First-principles data

Cl as an interstitial at the interface of AlAs on GaAs(001), 1.56×10¹⁴ per cm²
functional: HSE06
shift of the band offsets (AlAs less GaAs): 0.07 eV